Simulation summary

BiSbS2 [P3m1] was studied in PET-MAD-S 1.6 (machine-learned potential) (remark: doubtful: it includes the strain energy of another functional's geometry), where its formation energy equals -0.25 eV per atom.